Computed values

Within HSE06, Ga2Al4P5As in P3m1 ((0001)-plane biaxial strain: -4.5%) is found to have a photon energy at which the absorption coefficient reaches 10 μm⁻¹ of 3.981 eV, a reflectance (589 nm) of 23.99 %, a real refractive index (589 nm) of 2.920, a 589 nm extinction coefficient of 0.000, a real refractive index (193 nm) of 2.402 and a 193 nm extinction coefficient of 3.188.